At the MS2 level, MgSiO3 (Imm2) (started as Cm) shows an energy relative to the Imm2 structure of 0.00 meV/atom.
At the revPBE level, zinc-blende SiGe (F-43m) (remark: doubtful: it includes the strain energy of another functional's geometry) shows an energy relative to the Imm2 structure of 9.51 meV/atom.